Simulation summary

SrAgP (0001) surface in P6$_{3}$/mmc, no. 194, terminated by half a plane of Sr over AgP, from the bulk band edges; DFT-r2SCAN (remark: The ionisation energy lies outside the usual range, so it may be wrong); conduction band minimum below the vacuum level 0.79 eV
WTeO$_{6}$ (01$\bar{1}$2) surface in R$\bar{3}$, no. 148, terminated by half a plane of O over 2 O and WTe, from the bulk band edges; DFT-r2SCAN; conduction band minimum below the vacuum level 6.25 eV
BaGa2O4 in P6322, (10-10) surface, ending in Ba2O2 over Ga2O3, from the bulk band edges; DFT-r2SCAN; conduction band minimum below the vacuum level 1.73 eV
La$_{3}$InTe$_{6}$ (110) surface in Cmc2$_{1}$, no. 36, terminated by Te over La, Te, Te, La, Te, In and LaTe, from the bulk band edges; DFT-HSE06; conduction band minimum below the vacuum level 3.85 eV
CaCo$_{2}$F$_{6}$ (11$\bar{2}$0) surface in P$\bar{3}$1m, no. 162, terminated by 2 F over F, from the bulk band edges; DFT-HSE06; conduction band minimum below the vacuum level 2.52 eV
BaV3O8 in P-1, (102) surface, ending in half a plane of O over O, from the bulk band edges; r2SCAN+U; conduction band minimum below the vacuum level 5.11 eV
NbOI2 in C2, (401) surface, ending in I over I, NbO, I and NbO, from the bulk band edges; r2SCAN+rVV10; conduction band minimum below the vacuum level 4.69 eV
melilite-type Dy$_{2}$Be$_{2}$GeO$_{7}$ (201) surface, terminated by 2 O over O, from the bulk band edges; DFT-r2SCAN (remark: 4f levels left out); conduction band minimum below the vacuum level 1.57 eV
wurtzite GaP in P63mc, (10-10) surface, ending in GaP over GaP, from the bulk band edges; DFT-r2SCAN; conduction band minimum below the vacuum level 3.65 eV; vs measured: GaP (zincblende, F-43m): electron affinity 3.8 eV (298 K)
PrY$_{3}$S$_{6}$ (001) surface in P2$_{1}$/m, no. 11, terminated by S over YS, from the bulk band edges; DFT-HSE06 (remark: 4f levels left out); conduction band minimum below the vacuum level 3.68 eV
rubidium diuranate (Rb$_{2}$U$_{2}$O$_{7}$) in P2$_{1}$/c, no. 14, (100) slab, terminated by Rb over O, from the bulk band edges; DFT-r2SCAN; conduction band minimum below the vacuum level 1.08 eV
Sr$_{4}$ZrTi$_{3}$O$_{12}$ (001) surface in P4/mmm, no. 123, terminated by SrO over TiO$_{2}$, SrO, TiO$_{2}$, SrO and ZrO$_{2}$, from the bulk band edges; DFT-HSE06; conduction band minimum below the vacuum level 1.16 eV
calcium pyroniobate (Ca$_{2}$Nb$_{2}$O$_{7}$) in Cmc2$_{1}$, no. 36, (010) slab, terminated by O over Ca and O, from the bulk band edges; DFT-r2SCAN; conduction band minimum below the vacuum level 3.52 eV
Cd4Te3Se in Pmm2, (010) surface, ending in CdTe over CdSe, from the bulk band edges; DFT-HSE06; conduction band minimum below the vacuum level 4.41 eV
chalcopyrite CaGeN$_{2}$ (110) surface, terminated by N over CaGe, from the bulk band edges; DFT-HSE06; conduction band minimum below the vacuum level 0.94 eV
CaMg$_{3}$SiN$_{4}$ (101) surface in I4$_{1}$/a, no. 88, terminated by Mg over Mg (out of MgN), MgN, N (out of MgN) and CaMg, from the bulk band edges; DFT-r2SCAN; conduction band minimum below the vacuum level 0.30 eV
MnSc$_{2}$S$_{4}$ (100) surface in Fd$\bar{3}$m, no. 227, terminated by half a plane of Mn over Sc$_{2}$S$_{4}$, from the bulk band edges; DFT-r2SCAN; conduction band minimum below the vacuum level 4.25 eV
HfS3 in Cmcm, (130) surface, ending in S over S and HfS, from the bulk band edges; r2SCAN+rVV10; conduction band minimum below the vacuum level 4.66 eV
(NH4)2PaF7 in P21/c, (10-1) surface, ending in F over F, from the bulk band edges; r2SCAN+rVV10; conduction band minimum below the vacuum level 4.68 eV
Sr6Sc2Al4O15 in C2, (201) surface, ending in half a plane of SrO over SrAlO, from the bulk band edges; DFT-r2SCAN; conduction band minimum below the vacuum level 0.30 eV
α-lithium aluminum hexahydride (11$\bar{2}$0) surface, terminated by half a plane of Li over 2 H, from the bulk band edges; DFT-r2SCAN; conduction band minimum below the vacuum level 0.58 eV
lithium manganese oxide (LiMn$_{2}$O$_{4}$) in C2/m, no. 12, (100) slab, terminated by Li over 2 O, from the bulk band edges; DFT-HSE06; conduction band minimum below the vacuum level 3.56 eV
CaSiP$_{2}$ (101) surface in I$\bar{4}$2d, no. 122, terminated by half a plane of P over Ca, from the bulk band edges; DFT-r2SCAN; conduction band minimum below the vacuum level 2.57 eV
AgGaTeSe (110) surface in Cc, no. 9, terminated by Ag over Te and Ag, from the bulk band edges; DFT-HSE06; conduction band minimum below the vacuum level 4.02 eV
Mg2SnSiP4 in I-4, (110) surface, ending in MgSiP2 over P, from the bulk band edges; DFT-r2SCAN; conduction band minimum below the vacuum level 3.84 eV
Ba$_{3}$MnSn$_{2}$O$_{9}$ (10$\bar{1}$0) surface in P$\bar{3}$m1, no. 164, terminated by half a plane of O over BaMnO, from the bulk band edges; DFT-HSE06; conduction band minimum below the vacuum level 4.65 eV
Ba$_{4}$Zr$_{3}$O$_{10}$ (100) surface in I4/mmm, no. 139, terminated by Ba$_{4}$Zr$_{3}$O$_{10}$ over Ba$_{4}$Zr$_{3}$O$_{10}$, from the bulk band edges; DFT-HSE06; conduction band minimum below the vacuum level 0.58 eV
Cu$_{2}$MgSnTe$_{4}$ (103) surface in I$\bar{4}$, no. 82, terminated by Te over Cu, from the bulk band edges; r2SCAN+rVV10; conduction band minimum below the vacuum level 5.05 eV
KHTeOF4 in P21, (001) surface, ending in O over HF, from the bulk band edges; DFT-HSE06; conduction band minimum below the vacuum level 1.57 eV
ordered Sr$_{0.25}$Ca$_{0.75}$F$_{2}$ (221) surface in Pm$\bar{3}$m, no. 221, terminated by half a plane of F over SrCa, from the bulk band edges; DFT-r2SCAN; conduction band minimum below the vacuum level 0.09 eV
ordered In$_{0.75}$Ga$_{0.25}$Sb (110) surface in I$\bar{4}$2m, no. 121, terminated by Sb over 2 In, from the bulk band edges; DFT-HSE06; conduction band minimum below the vacuum level 4.34 eV
SrSn2Se3 in Immm, (001) surface, ending in half a plane of SrSe over SnSe, from the bulk band edges; DFT-HSE06; conduction band minimum below the vacuum level 2.11 eV